| crystal | case | theory | C-C distance at the transition state (a bond that the reaction breaks, shorter of two) [Å] | C-C distance at the transition state (a bond that the reaction breaks, longer of two) [Å] | lower bound on the magnitude of the TS imaginary frequency [1/cm] |
|---|---|---|---|---|---|
| diamond(111) surface with a full monolayer of H, one per top C atom | etch step (*C)2CH2 → the surface without it + CH2(g) (CH2 leaving; once the site has reacted with 1 H2), 0.88 nm² cell | r2SCAN+rVV10 | 2.51 | 2.86 | 208 |